Computed values

According to GGA-PBEsol, AgLi2AsS4(100) surface (I-42m) (8.3 Å thick film) has a surface energy of 0.53 J m⁻². At the GGA-PBEsol level, alpha′-InAg3(311) surface (Pm-3m) (5.0 Å thick film) shows a surface energy of 0.93 J m⁻².